Within HSE06 hybrid DFT, rhombohedral V3B2O6 (R-3) is found to have a net spin moment of 0.00 μ_B/atom.
MgNi2VW2O12 (P2/c) was studied in r2SCAN meta-GGA, where its rigidity modulus equals 74 GPa and its Young's modulus equals 193 GPa.
monoclinic GaAs3O9 (Cc) was studied in derived from HSE06, and from the study of self-trapping (r2SCAN, with the carrier's self-interaction removed), with any spin-orbit correction, where its calculated energy gap, corrected for any spin-orbit coupling, minus the depth of the self-trapped hole (STH) state measured from the VBM equals 2.43 eV.
Within r2SCAN+U+rVV10, monoclinic Ti6Ba2O13 (C2/m) is found to have a mass per unit volume of 4.79 g/cm^3 and a decomposition energy (negative if stable) of 0 meV atom⁻¹.
tetragonal Au2LaSi2 (I4/mmm) was studied in r2SCAN meta-GGA, where its net spin moment equals 0.00 μ_B/atom.
Measurements on TiCu3O4 (phase not stated) find an optical gap of 2.15 eV ((Ahν)^1/2 plot, UV-Vis DRS Tauc plot). Within r2SCAN+U+rVV10, monoclinic TiCu3O4 (P2/m) is found to have a calculated VBM–CBM gap of 0.69 eV.
Within DFT (PBEsol), rhombohedral HfSc8B12N2F (R3m) (remark: the magnetic order is undecided) is found to have a maximum magnetic moment on an individual atom of 0.14 μ_B, a Js of 0.03 T and a magnitude of the spin polarization at the Fermi level of 4 %.
Within r2SCAN+rVV10, rhombohedral ordered GeTe0.5Se0.5(11-20) (R3m) is found to have an E_surf of 0.50 J m⁻².
Within r2SCAN meta-GGA, triclinic Al2Fe3Si3 (P-1) is found to have a net spin moment of 0.00 μ_B/atom.
orthorhombic Mg3CuLuS5 (Cmcm) was studied in r2SCAN meta-GGA, where its net spin moment equals 0.00 μ_B/atom.
The (0001) surface of Zr3Ta2BeGa3 (P63/mcm) was studied in DFT (PBEsol), where its work function φ equals 3.89 eV.
Within r2SCAN meta-GGA, monoclinic Ti2PtSr3O9 (C2/m) is found to have an oxygen evolution overpotential η of 0.54 V, a ΔG_O* − ΔG_OH* of 1.77 eV, a ΔG_OH* of 0.38 eV and an unsigned offset of the step free energy ΔG(OH → O) from 1.6 eV of 0.17 eV.
Cd4BeTe5 (I-4) was studied in r2SCAN meta-GGA, where its ε_elec from r2SCAN equals 7.46.
hexagonal LaTlO3 (P63cm) was studied in r2SCAN meta-GGA, where its mass per unit volume equals 7.83 g/cm^3, its decomposition energy (negative if stable) equals -34 meV atom⁻¹ and its cohesive energy (E_coh) equals 5.17 eV/atom.
Within r2SCAN meta-GGA, spinel Al2HgS4 is found to have a calculated smallest direct band-gap energy Eg,dir of 1.75 eV.
tetragonal ZnCu4AgO8 (I-4m2) was studied in r2SCAN meta-GGA, where its B0 equals 172 GPa.
monoclinic Ti2LaNaO6(0 2 1) (C2/m) was studied in r2SCAN meta-GGA, where its E_surf equals 1.05 J m⁻².
MnWO4 (P2/c) was studied in r2SCAN meta-GGA, where its net spin moment equals 0.00 μ_B/atom.
BaThCuZnSi2 (P21/m) was studied in r2SCAN meta-GGA, where its average formation energy E_f for a vacancy set equals 1.77 eV.
Within HSEsol, monoclinic Mg3Zn5Mo8O33 (Pm) is found to have a calculated VBM–CBM gap of 4.67 eV.
tetragonal TiHfSb(1 1 6) (I4/mmm) was studied in r2SCAN meta-GGA, where its work function φ equals 3.82 eV.
tetragonal Sn3PbO8 (P-421m) was studied in r2SCAN meta-GGA, where its mass per unit volume equals 7.61 g/cm^3, its decomposition energy (negative if stable) equals 9 meV atom⁻¹ and its cohesive energy (E_coh) equals 4.54 eV/atom.
monoclinic Sb2AsSe (Cm) was studied in r2SCAN+D4, where its E_f equals 0.00 eV/atom.
orthorhombic PtMo5Ta6 (Immm) was studied in r2SCAN meta-GGA, where its B0 equals 245 GPa.
NaSiSe2 (P-1) was studied in r2SCAN+rVV10, where its cell volume per atom equals 26.0 A^3/atom.
Within r2SCAN meta-GGA, Y4C7 (P21/c) is found to have an E_f of -0.45 eV/atom.
CdZn2Cl5 (C2/m) was studied in r2SCAN+rVV10, where its B0 equals 20 GPa.
Within r2SCAN meta-GGA, rhombohedral CsC6 (R-3m) is found to have a net spin moment of 0.00 μ_B/atom.
tetragonal Bi2Zr10Sr2N5 (I-4m2) was studied in r2SCAN meta-GGA, where its net spin moment equals 0.00 μ_B/atom.
triclinic SrLi3SiO3N (P-1) was studied in HSE06 hybrid DFT, where its calculated smallest direct band-gap energy Eg,dir equals 4.83 eV.
monoclinic ordered Rb1.5Na0.5Mg3SnO6 (C2/m) was studied in r2SCAN+rVV10, where its mass per unit volume equals 4.94 g/cm^3 and its cohesive energy (E_coh) equals 4.68 eV/atom.
Within HSE06 hybrid DFT, SrV2O6 (Pnma) is found to have a calculated VBM–CBM gap of 4.33 eV.